| Compound | Space group | System | Functional | Remark | Result |
|---|---|---|---|---|---|
| Sc3InS6 (scandium indium sulfide) | #146 | chromium on the scandium site, 3a (0, 0, 0.2) | r²SCAN with HSE06 band edges | - | trap level E_t − E_v (2+/1+) 0.10 eV; trap depth E_c − E_t (2+/1+) 2.30 eV; trap level E_t − E_v (1+/0) 0.23 eV; trap depth E_c − E_t (1+/0) 2.17 eV; trap level E_t − E_v (0/1−) 2.11 eV; trap depth E_c − E_t (0/1−) 0.29 eV |
| HfZrO4 | Pc | Sr on Hf's site next to interstitial H, an ordered alloy | PBE0 | the host may rearrange around Sr_Hf–H_i(+1) | trap level E_t − E_v (1+/1−) 1.48 eV |
| Ni3Sn4 intermetallic | #12 | dilute Pd impurity | DFT (r2SCAN) | it replaces Ni | solution energy referenced to the solute chemical potential at saturation 0.06 eV; volume change 7.1 Å³ per solute atom |
| CdAl4As4Se | R3m | C on As's site, site 3a at 0 0 0.85, in the growth that favours it most | r²SCAN with HSE06 band edges | - | ΔH_f (E_F = E_VBM + E_g/2) 1.19 eV |
| Ge | - | molybdenum interstitial migration, q = 0 | DFT (r2SCAN) | At the highest saddle the closed shell isn't the lowest electronic state; If the spin changes on the way, to 2 unpaired electrons, the barrier in r2SCAN in the smaller cell could be as low as 0.80 eV; If the spin changes on the way, to 4 unpaired electrons, the barrier in r2SCAN could be as low as 0.80 eV; If the spin changes on the way, to 4 unpaired electrons, the barrier in HSE06 could be as low as 0.87 eV | three-dimensional migration energy 1.34 eV |
| chalcopyrite CuGaTe2 | I-42d | interstitial Cu | hybrid DFT (HSE06) | - | trap level E_t − E_v (1+/0) 1.39 eV; trap depth E_c − E_t (1+/0) 0.00 eV |
| Sm4Mg3Co2 intermetallic | #10 | neutral cobalt vacancy, μ_Co at the Co-rich limit | DFT (r2SCAN) | - | E_form 0.44 eV |
| ordered SnTe0.5S1.5 | #12 | antisite sulfur on the tin sublattice, Wyckoff 4i, at 0.25 0 0.5 in direct coordinates | hybrid DFT (HSE06) | further charges may be stable | trap level E_t − E_v (2+/0) 0.29 eV; trap depth E_c − E_t (2+/0) 0.76 eV |
| majindeite (Mg2Mo3O8) | - | antisite molybdenum on the magnesium sublattice, Wyckoff position 2b at (1/3, 2/3, 0.39), growth conditions that minimize the defect formation energy | r²SCAN with HSE06 band edges | further charges may be stable | ΔH_f (E_F = E_VBM + E_g/2) 0.35 eV |
| L12 Ni3Pt | - | dilute Ca impurity | DFT (r2SCAN) | it replaces Ni | solution energy referenced to the solute chemical potential at saturation 3.09 eV; volume change 12.0 Å³ per solute atom |
| LiSbF4 | P213 | (110) surface, ending in SbF over F, from the bulk band edges | DFT (r2SCAN) | - | EA 2.05 eV |
| Sn2H3CPO3Cl2(01-1) | #2 | H (out of SnH) termination above HC (out of HCOCl), Sn, H, O, half a layer of P2O2, OCl (out of HCOCl), Cl, Sn (out of SnH) and SnH, from the bulk band edges | hybrid DFT (HSE06) | - | IP 5.88 eV |